First-principles data

With r2SCAN meta-GGA, we obtain for Tm2GaGe (P21/m, No. 11) a density of 9.07 g/cm^3, an E_hull (compound itself excluded from the hull) of -5 meV atom⁻¹ and a density of states at the Fermi level of 0.56 per eV per atom.
Calculations on Pr12Ni6Zn (Im-3, No. 204) with r2SCAN meta-GGA yield a shear modulus G of 17 GPa and a Young modulus of 46 GPa.
With r2SCAN+rVV10, we obtain for YIn2Sn (P4/mmm) a ΔEf of -0.53 eV per atom.
Calculations on Ag2HgSnSe2S2 (C2, No. 5) with HSE06 hybrid DFT yield a computed electronic band gap of 0.75 eV.
With r2SCAN meta-GGA, we obtain for Cu2ZnIn2S5 (Cm, No. 8) a density of 4.63 g/cm^3, an E_hull (compound itself excluded from the hull) of 12 meV atom⁻¹ and a cohesive energy Ec of 3.58 eV per atom.
With HSE06 hybrid DFT, we obtain for AgCd2AlS4 (I-42m, No. 121) a total magnetic moment per atom of 0.00 μB/atom.
With r2SCAN meta-GGA, we obtain for Y4MgCu (F-43m, No. 216) a total magnetic moment per atom of 0.07 μB/atom.
Calculations on the (110) surface of ZnAl2Si (P4/mmm, No. 123) with r2SCAN+rVV10 yield a γ_surf of 0.78 J m⁻².
With r2SCAN meta-GGA, we obtain for CaScPd2 (Fm-3m, No. 225) a ΔEf of -0.73 eV per atom.
Calculations on Ti10Si3As3 (P-62m, No. 189) with r2SCAN meta-GGA yield a bulk modulus K of 142 GPa.
With r2SCAN meta-GGA, we obtain for the (10-2) surface of HfZrO (P21/c) a work function Φ of 3.61 eV.
Calculations on In3GaO6 (Ia-3) with HSE06 hybrid DFT yield a computed electronic band gap of 2.74 eV.